DFT results

Formula  Symmetry  Case  Method  Result
Co  -  (0001)-oriented film, thickness t ≈ 14 Å  PBE  theoretical band gap 0.00 eV
TaNbN2  Imm2  -  r2SCAN  electronic DOS in a window of about ±0.4 eV centered on the Fermi energy 0.064 states/eV per atom
TaSiC2  P-4m2  -  PBEsol  electronic DOS in a window of about ±0.4 eV centered on the Fermi energy 0.506 states/eV per atom
HfS2  P63/mmc  two-dimensional structure, 4-layer-thick film  rev-vdW-DF2  EA 6.16 eV